MgSc₂NbO₅N [No. 1] by r2SCAN -> shear modulus 85 GPa, Young's modulus 219 GPa
titanium niobium oxide (TiNb₂O₃) [No. 123] by r2SCAN+U -> bulk modulus 249 GPa
KCo3Ru4O12 [Im-3] by r2SCAN -> formation energy -1.2 eV per atom
NH₄Cu₂F₅·NH₃ (011) [No. 9] by r2SCAN+rVV10 (remark: perhaps lowered by a distortion) -> surface energy 0.3 J/m²
RhO(CO2)2 [P63/mmc] by r2SCAN+rVV10 (remark: the magnetic order is undecided) -> largest atomic moment 1.05 μB, magnetisation 0.16 T, size of the spin polarisation at Fermi level 27 %, lead of parallel spins over the best other order 0.0 meV per magnetic atom
Pd₆VSe₂S₆ (101̄1) [No. 146] by r2SCAN (remark: may be polar) -> surface energy 0.7 J/m²
manganese aluminum germanide (Mn₂AlGe₂) [No. 65] by r2SCAN -> formation energy -0.1 eV per atom
CaHfO [P3m1] by r2SCAN (remark: the magnetic order is undecided) -> largest atomic moment 0.07 μB, magnetisation 0.00 T, size of the spin polarisation at Fermi level 3 %
thorium zirconium niobium antimonide (Th₂ZrNbSb₂) [No. 115] by r2SCAN -> formation energy -0.7 eV per atom
scandium rhodium boride (Sc₃RhB₂) [No. 47] by r2SCAN -> formation energy -0.7 eV per atom
WSbO₅ [No. 1] by r2SCAN+rVV10 -> density 7.08 g/cm³, energy above competing phases 116 meV/atom, cohesive energy 5.52 eV/atom
ErMnO3 [Pnma] by HSE06 (remark: 4f moments left out) -> largest atomic moment 3.27 μB, magnetisation 0.00 T, lead of parallel spins over the best other order -4 meV per magnetic atom
thorium manganese aluminum germanide (ThMn₂AlGe) [No. 107], (001) surface by r2SCAN -> surface energy 1.7 J/m²
CdGaAsO [No. 1] by r2SCAN+rVV10 -> formation energy -0.9 eV per atom
intermetallic Fe₄NiRh [No. 123] by r2SCAN -> density 8.72 g/cm³, energy above competing phases 45 meV/atom, cohesive energy 4.89 eV/atom, states at Fermi level 0.86 per eV per atom
CoNiIr3In2 [P1] by r2SCAN -> density 13.36 g/cm³, energy above competing phases 47 meV/atom, cohesive energy 5.16 eV/atom, states at Fermi level 0.79 per eV per atom